Calculated properties

InVO4 [Cmcm] was studied in DFT (r2SCAN), where its mean linear thermal expansion coefficient at 300 K within the full quasi-harmonic approximation (r2SCAN) equals 4.8 ×10⁻⁶ K⁻¹ and its proportion of the positive part of the thermal expansion coefficient α at 300 K cancelled by phonons with Grüneisen parameter γ < 0, from the r2SCAN functional equals 9 %.
orthorhombic Sc5Pd2Ga5 [Immm, No. 71] was studied in DFT (r2SCAN), where its mean linear thermal expansion coefficient at 300 K within the full quasi-harmonic approximation (r2SCAN) equals 14.0 ×10⁻⁶ K⁻¹ and its proportion of the positive part of the thermal expansion coefficient α at 300 K cancelled by phonons with Grüneisen parameter γ < 0, from the r2SCAN functional equals 0.00 %.
monoclinic Ti5NbO12 [C2/m, No. 12] was studied in DFT (r2SCAN), where its mean linear thermal expansion coefficient at 300 K within the full quasi-harmonic approximation (r2SCAN) equals 10.8 ×10⁻⁶ K⁻¹, its proportion of the positive part of the thermal expansion coefficient α at 300 K cancelled by phonons with Grüneisen parameter γ < 0, from the r2SCAN functional equals 1 %, its r²SCAN coefficient of thermal expansion along the direction of lowest expansion at 300 K equals 7.8 ×10⁻⁶ K⁻¹ and its largest principal value of the r²SCAN thermal expansion tensor at 300 K equals 11.1 ×10⁻⁶ K⁻¹.
cubic Ti3InN [Pm-3m, No. 221] was studied in DFT (r2SCAN), where its mean linear thermal expansion coefficient at 300 K within the full quasi-harmonic approximation (r2SCAN) equals 5.4 ×10⁻⁶ K⁻¹ and its proportion of the positive part of the thermal expansion coefficient α at 300 K cancelled by phonons with Grüneisen parameter γ < 0, from the r2SCAN functional equals 7 %.